{"formula": "Br3NaSc", "sg": "P-1", "xc": "r²SCAN+rVV10", "shortest Sc–Br distance [angstrom]": 2.69, "shortest Na–Br distance [angstrom]": 2.79}